Computed values

crystal  space group  theory  E_f [eV atom⁻¹]
Ni-Al compound Ni5Al3  Pbam  r²SCAN+rVV10  -0.55